{"compound": "Cu4Zn2SiGeS4Te4", "space_group": "Amm2", "method": "DFT-r2SCAN", "reflectance at 589 nm [%]": 28.65, "refractive index at a wavelength of 589 nm": 3.184, "k at 589 nm": 0.586, "refractive index at a wavelength of 193 nm": 2.152, "k at 193 nm": 1.915}
{"compound": "Ti3HfP5", "space_group": "Cm", "method": "DFT-r2SCAN", "reflectance at 589 nm [%]": 48.53, "refractive index at a wavelength of 589 nm": 3.309, "k at 589 nm": 2.674, "refractive index at a wavelength of 193 nm": 1.678, "k at 193 nm": 2.061}
{"compound": "Y2Cu8Al3Ga", "space_group": "P-4m2", "method": "DFT-PBEsol", "reflectance at 589 nm [%]": 52.19, "refractive index at a wavelength of 589 nm": 3.269, "refractive index at a wavelength of 193 nm": 1.142, "k at 193 nm": 1.923}
{"compound": "Sr2CoMoO6", "space_group": "I4/m", "method": "DFT-PBEsol", "reflectance at 589 nm [%]": 13.68, "refractive index at a wavelength of 589 nm": 2.109, "k at 589 nm": 0.326, "refractive index at a wavelength of 193 nm": 1.543, "k at 193 nm": 0.971}
{"compound": "VZr3N4", "space_group": "Pm-3m", "method": "DFT-PBEsol", "remark": "not the ground state", "reflectance at 589 nm [%]": 75.94, "refractive index at a wavelength of 589 nm": 0.623, "k at 589 nm": 2.780, "refractive index at a wavelength of 193 nm": 2.487, "k at 193 nm": 1.802}
{"compound": "Al8Pt3Ru5", "space_group": "Pm-3m", "method": "v2-sregTM", "remark": "doubtful", "reflectance at 589 nm [%]": 46.92, "refractive index at a wavelength of 589 nm": 2.806, "k at 589 nm": 2.581}
{"compound": "Pd2AlS3", "space_group": "Cm", "method": "DFT-PBEsol", "reflectance at 589 nm [%]": 46.08, "refractive index at a wavelength of 589 nm": 2.609, "k at 589 nm": 2.515, "refractive index at a wavelength of 193 nm": 2.282, "k at 193 nm": 1.681}
{"compound": "Mn2NiCo", "space_group": "P4/mmm", "method": "DFT-r2SCAN", "reflectance at 589 nm [%]": 47.88, "refractive index at a wavelength of 589 nm": 3.426, "k at 589 nm": 2.589, "refractive index at a wavelength of 193 nm": 0.883, "k at 193 nm": 1.878}
{"compound": "Nb4TiTaGe4", "space_group": "P4/m", "method": "DFT-r2SCAN", "reflectance at 589 nm [%]": 54.27, "refractive index at a wavelength of 589 nm": 3.048, "refractive index at a wavelength of 193 nm": 2.518, "k at 193 nm": 2.472}
{"compound": "benitoite-type BaSi4O9", "system": "Ga(Si) center (6-fold site), 1 out of 8", "method": "DFT-r2SCAN", "reflectance at 589 nm [%]": 4.254, "refractive index at a wavelength of 589 nm": 1.515, "k at 589 nm": 0.066, "refractive index at a wavelength of 193 nm": 1.865, "k at 193 nm": 0.029}
{"compound": "SnSr4S5", "space_group": "I4/m", "method": "TASK", "remark": "doubtful", "reflectance at 589 nm [%]": 21.71, "refractive index at a wavelength of 589 nm": 2.745, "k at 589 nm": 0.008}
{"compound": "Au6Si", "space_group": "R-3", "method": "v2-sregTM", "reflectance at 589 nm [%]": 65.14, "refractive index at a wavelength of 589 nm": 1.672, "k at 589 nm": 3.471, "refractive index at a wavelength of 193 nm": 1.696, "k at 193 nm": 1.685}
{"compound": "TaNbVN3", "space_group": "P3m1", "system": "C substituting for N (next to 3 Nb and 3 Ta), 8.33% C", "method": "DFT-PBEsol", "reflectance at 589 nm [%]": 48.29, "refractive index at a wavelength of 589 nm": 4.487, "k at 589 nm": 2.145, "refractive index at a wavelength of 193 nm": 2.438, "k at 193 nm": 2.483}
{"compound": "Ba2Mg6Si3", "space_group": "P-62m", "method": "DFT-r2SCAN", "reflectance at 589 nm [%]": 49.45, "refractive index at a wavelength of 589 nm": 4.294, "k at 589 nm": 2.439, "refractive index at a wavelength of 193 nm": 0.623, "k at 193 nm": 1.677}
{"compound": "Ba2Sr2SnS5", "space_group": "Cm", "method": "DFT-PBEsol", "remark": "doubtful", "reflectance at 589 nm [%]": 17.42, "k at 589 nm": 0.010}
{"compound": "Se8Te3O", "space_group": "C2", "method": "M06-2X", "reflectance at 589 nm [%]": 30.10, "refractive index at a wavelength of 589 nm": 3.431, "k at 589 nm": 0.000, "refractive index at a wavelength of 193 nm": 1.869, "k at 193 nm": 3.611}
{"compound": "In4Ag3LiBa2", "space_group": "P-4m2", "method": "DFT-r2SCAN", "reflectance at 589 nm [%]": 64.03, "refractive index at a wavelength of 589 nm": 1.693, "k at 589 nm": 3.402, "refractive index at a wavelength of 193 nm": 0.826, "k at 193 nm": 1.577}
{"compound": "Al3PtTa2", "space_group": "P63/mmc", "method": "DFT-PBEsol", "reflectance at 589 nm [%]": 49.20, "refractive index at a wavelength of 589 nm": 3.568, "k at 589 nm": 2.688, "refractive index at a wavelength of 193 nm": 2.084, "k at 193 nm": 2.511}
{"compound": "Pb3PdO4", "space_group": "I4/mmm", "method": "DFT-PBEsol", "reflectance at 589 nm [%]": 41.29, "refractive index at a wavelength of 589 nm": 3.773, "k at 589 nm": 1.711, "refractive index at a wavelength of 193 nm": 1.398, "k at 193 nm": 2.102}
{"compound": "Al4NiRh3", "space_group": "P4/mmm", "method": "SCAN", "reflectance at 589 nm [%]": 47.71, "refractive index at a wavelength of 589 nm": 2.599, "k at 589 nm": 2.632, "refractive index at a wavelength of 193 nm": 2.406, "k at 193 nm": 1.677}
{"compound": "Ca2CdSbBr3", "space_group": "P4/mmm", "method": "mBEEF", "reflectance at 589 nm [%]": 19.49, "refractive index at a wavelength of 589 nm": 2.341, "k at 589 nm": 0.685, "refractive index at a wavelength of 193 nm": 1.813, "k at 193 nm": 1.026}
{"compound": "InAuZrMg", "space_group": "F-43m", "method": "DFT-PBEsol", "reflectance at 589 nm [%]": 46.57, "refractive index at a wavelength of 589 nm": 3.403, "k at 589 nm": 2.468, "refractive index at a wavelength of 193 nm": 1.102, "k at 193 nm": 2.440}
{"compound": "FeScSi", "space_group": "P-62m", "method": "DFT-PBEsol", "reflectance at 589 nm [%]": 52.47, "refractive index at a wavelength of 589 nm": 3.825, "k at 589 nm": 2.984, "refractive index at a wavelength of 193 nm": 1.678, "k at 193 nm": 2.133}
{"compound": "PdPbBa2O4", "space_group": "I4/mmm", "method": "DFT-PBEsol", "reflectance at 589 nm [%]": 39.98, "refractive index at a wavelength of 589 nm": 3.497, "k at 589 nm": 1.755, "refractive index at a wavelength of 193 nm": 1.857, "k at 193 nm": 0.934}
{"compound": "FeGe2", "space_group": "P42/mnm", "system": "neutral C interstitial, 24-atom cell", "method": "DFT (LDA)", "remark": "doubtful: the moment doesn't fit the electron count, so bands are partly filled on this k-mesh", "reflectance at 589 nm [%]": 46.23, "refractive index at a wavelength of 589 nm": 4.582, "k at 589 nm": 1.711, "refractive index at a wavelength of 193 nm": 1.252, "k at 193 nm": 2.614}
{"compound": "Al3Pd4La", "space_group": "C2/m", "method": "mBEEF", "reflectance at 589 nm [%]": 65.78, "refractive index at a wavelength of 589 nm": 1.307, "k at 589 nm": 3.155, "refractive index at a wavelength of 193 nm": 1.467, "k at 193 nm": 1.644}
{"compound": "Zn2BeMgO4", "space_group": "I-42m", "system": "Au(Mg) center, 1 out of 4", "method": "DFT-r2SCAN", "reflectance at 589 nm [%]": 10.33, "refractive index at a wavelength of 589 nm": 1.900, "k at 589 nm": 0.257, "refractive index at a wavelength of 193 nm": 2.000, "k at 193 nm": 0.479}
{"compound": "VZrB4", "space_group": "P6/mmm", "method": "DFT-r2SCAN", "reflectance at 589 nm [%]": 52.39, "refractive index at a wavelength of 589 nm": 2.631, "refractive index at a wavelength of 193 nm": 1.924, "k at 193 nm": 1.737}
{"compound": "Cd2Na2PSb", "space_group": "Cm", "method": "DFT-PBEsol", "reflectance at 589 nm [%]": 37.64, "refractive index at a wavelength of 589 nm": 3.589, "k at 589 nm": 1.401, "refractive index at a wavelength of 193 nm": 0.735, "k at 193 nm": 1.979}
{"compound": "WPt3Cu2", "space_group": "P4/mmm", "method": "DFT-r2SCAN", "reflectance at 589 nm [%]": 58.87, "refractive index at a wavelength of 589 nm": 3.137, "k at 589 nm": 3.660, "refractive index at a wavelength of 193 nm": 1.522, "k at 193 nm": 2.045}
{"compound": "LiZn7Ag6", "space_group": "Amm2", "method": "DFT-r2SCAN", "reflectance at 589 nm [%]": 77.22, "refractive index at a wavelength of 589 nm": 0.907, "k at 589 nm": 3.506, "refractive index at a wavelength of 193 nm": 0.750, "k at 193 nm": 1.514}
{"compound": "Al2Tl4Ca3", "space_group": "C2/m", "method": "DFT-PBEsol", "reflectance at 589 nm [%]": 63.96, "refractive index at a wavelength of 589 nm": 2.895, "k at 589 nm": 4.118, "refractive index at a wavelength of 193 nm": 0.449, "k at 193 nm": 1.741}